DFT-HSE06 predicts that interstitial H near the orthorhombic Hf0.5Zr0.5O2(100)/amorphous Al2O3 interface (1.4 Å into the amorphous Al2O3 from interface 1, bonded to 1 O at charge +1, bonded to 1 Hf + 1 Zr at charge -1) (remark: one site in one model; shallow levels aren't counted; its depth differs with its charge) has a stable charge with the Fermi level at the VBM of orthorhombic Hf0.5Zr0.5O2 of 1 e and a stable charge with the Fermi level at the CBM of orthorhombic Hf0.5Zr0.5O2 of -1 e.